First-principles data

formula; system; theory; remark; harmonic wavenumber (intensity-weighted mean) [cm-1]
otherwise H-covered Si(001)-2×1; band of the antisymmetric deformation of SiH3 bonded to Ge (2 modes per cell) at the reacting site after the step SiH3CH3(g) → SiH3* + CH3* (at the two atoms of one dimer (bare Ge and bare Ge)), 2.4 nm² cell; PBEsol; the product may have lower forms; 889
α-cristobalite SiO2(101) surface with 4.9 single silanol groups per nm²; band of the torsion of CH3 bonded to N (3 modes per cell) at the reacting site before the step O-Hf(C5H5)(NMe2)2* → O-HfH(C5H5)(NMe2)* + MeN=CH2 (earlier: HfCp(NMe2)3 binds at O-H and loses NMe2 as HNMe2), cell covering 1.6 square nanometres; rev-vdW-DF2; "such values missed their lab check in r2SCAN+rVV10; less sure, as it couples to atoms that were held"; 312